First-principles data

gaseous ZnFI, name: fluoroiodozinc; G0W0@ωB97X-D3(BJ)//ωB97X-D3(BJ) (remark: not checked against measurements); vertical ionization energy from occupied level 2 (counted from the HOMO, degenerate levels as one) 12.2 eV; vertical ionization energy from occupied level 3 (counted from the HOMO, degenerate levels as one) 13.8 eV; vertical ionization energy from occupied level 4 (counted from the HOMO, degenerate levels as one) 14.5 eV; vertical ionization energy from occupied level 5 (counted from the HOMO, degenerate levels as one) 18.7 eV; vertical ionization energy from occupied level 6 (counted from the HOMO, degenerate levels as one) 18.9 eV; vertical ionization energy from occupied level 7 (counted from the HOMO, degenerate levels as one) 21.6 eV
gaseous CaI2, name: calcium diiodide; G0W0@ωB97X-D3(BJ)//ωB97X-D3(BJ) (remark: not checked against measurements); vertical ionization energy from occupied level 2 (counted from the HOMO, degenerate levels as one) 9.9 eV; vertical ionization energy from occupied level 3 (counted from the HOMO, degenerate levels as one) 10.8 eV; vertical ionization energy from occupied level 4 (counted from the HOMO, degenerate levels as one) 20.1 eV
gaseous GaH2(SMe), name: dihydrido(methanethiolato)gallium; G0W0@ωB97X-D3(BJ)//ωB97X-D3(BJ) (remark: not checked against measurements); vertical ionization energy from occupied level 2 (counted from the HOMO, degenerate levels as one) 10.3 eV; vertical ionization energy from occupied level 3 (counted from the HOMO, degenerate levels as one) 11.4 eV; vertical ionization energy from occupied level 4 (counted from the HOMO, degenerate levels as one) 12.8 eV; vertical ionization energy from occupied level 5 (counted from the HOMO, degenerate levels as one) 14.7 eV; vertical ionization energy from occupied level 6 (counted from the HOMO, degenerate levels as one) 15.0 eV; vertical ionization energy from occupied level 7 (counted from the HOMO, degenerate levels as one) 15.7 eV
gaseous Zn(CH2SiMe3)Cl, name: chloro(trimethylsilylmethyl)zinc; G0W0@ωB97X-D3(BJ)//ωB97X-D3(BJ) (remark: not checked against measurements); vertical ionization energy from occupied level 2 (counted from the HOMO, degenerate levels as one) 10.9 eV; vertical ionization energy from occupied level 3 (counted from the HOMO, degenerate levels as one) 11.0 eV; vertical ionization energy from occupied level 4 (counted from the HOMO, degenerate levels as one) 11.3 eV; vertical ionization energy from occupied level 5 (counted from the HOMO, degenerate levels as one) 11.8 eV; vertical ionization energy from occupied level 6 (counted from the HOMO, degenerate levels as one) 12.8 eV; vertical ionization energy from occupied level 7 (counted from the HOMO, degenerate levels as one) 13.7 eV
gaseous TeO2Cl2, name: dichlorodioxotellurium; G0W0@ωB97X-D3(BJ)//ωB97X-D3(BJ) (remark: not checked against measurements); vertical ionization energy from occupied level 2 (counted from the HOMO, degenerate levels as one) 12.4 eV; vertical ionization energy from occupied level 3 (counted from the HOMO, degenerate levels as one) 13.2 eV; vertical ionization energy from occupied level 4 (counted from the HOMO, degenerate levels as one) 13.3 eV; vertical ionization energy from occupied level 5 (counted from the HOMO, degenerate levels as one) 13.7 eV; vertical ionization energy from occupied level 6 (counted from the HOMO, degenerate levels as one) 15.0 eV; vertical ionization energy from occupied level 7 (counted from the HOMO, degenerate levels as one) 15.6 eV